Calculated properties

β-phase Ga2O3 (C2/m) at a doping level of 3.2×10²¹ cm⁻³ (Ta substituting for 8.33% of the Ga atoms), periodic neutral impurity centers of C1h symmetry, 6 O in the first coordination shell, pristine r2SCAN lattice vectors, non-SOC calculation
functional: HSE06 on r2SCAN geometries
remark: not checked against measurements; dopant states pin the Fermi level, so the carrier count is an estimate
mean energy of the minority-spin Ta d level in the conduction band above the valence band edge: 7.08 eV
bottom of the minority-spin tantalum d level in the conduction band above the valence band edge: 6.56 eV
minority-spin Ta d CB-resonance top, E − E_VBM: 7.46 eV
electron occupancy of the spin-down (minority) Ta d level in the conduction band: 0.0 %
Ta site projection of the spin-minority Ta d-derived conduction-band state: 64 %